At the HSE06 level, a Cr-on-Ga substitution (CrGa) in α-gallium mononitride (charge 0, spin 3/2, about C1 symmetry, nucleus: Ga with 4 N at 1.94 to 1.96 Å, 3.21 Å from the atom with the most spin) shows a ⁶⁹Ga nuclear quadrupole coupling eQV_zz/h of -3.19 MHz, a η_EFG of 0.83, a net unpaired spin inside the atomic Voronoi polyhedron of 0.007 electrons, an integrated s spin density inside the atomic PAW sphere of 0.003 electrons, a p-projected spin magnetization within the atom's PAW sphere of 0.004 electrons and an atomic d spin population ρ_d (PAW sphere) of 0.001 electrons.